Simulation summary

Q: What does DFT-LDA give for SrTa2Pt2 (I4/mmm, no. 139)?
A: The formation enthalpy is -0.32 eV/atom.

Q: What does DFT (PBEsol) give for Hf2RuPd (Fm-3m, no. 225)?
A: The θ_D from the mean sound velocity is 221.4 K.

Task: estimate the HSE06 hybrid DFT result for In2Ga4NP4As (P1, no. 1) (+0.5% (100) biaxial strain) (remark: without LO-TO splitting).
Answer: highest Γ-point phonon frequency 544 1/cm

Q: What does HSE06 hybrid DFT give for Ag2Au2SnPbO4 (C2, no. 5) (+0.5% (001) biaxial strain)?
A: The calculated electronic band gap is 1.56 eV.

Task: estimate the r2SCAN meta-GGA result for InGaAl2N4 (R-3m).
Answer: lowest zone-center optical phonon frequency (negative if imaginary) 119.9 1/cm, directionally averaged lattice thermal conductivity κ_L at room temperature 10.67 W m⁻¹ K⁻¹, in-plane (⊥ c) lattice thermal conductivity at room temperature 11.84 W m⁻¹ K⁻¹, c-axis lattice thermal conductivity at room temperature 8.321 W m⁻¹ K⁻¹ and Tr(κ_L)/3 at room temperature with zero isotopic mass variance 10.70 W m⁻¹ K⁻¹

Task: estimate the DFT (PBEsol) result for PdGa2 (Fm-3m).
Answer: elastic stiffness c44 24.10 GPa, Poisson's ratio (Hill) 0.419, aggregate compressional wave velocity V_P 4.102 km/s, speed of sound (shear waves, polycrystal) 1.530 km/s and θ_D from the mean sound velocity 200.6 K

Task: estimate the DSH+SOC result for CdHgZn4Te6 (P3m1, no. 156).
Answer: calculated electronic band gap 1.25 eV

Task: estimate the MS-PBEl result for Cr4IrRh3 (I4/mmm, no. 139).
Answer: V/N 12.6 Å^3/atom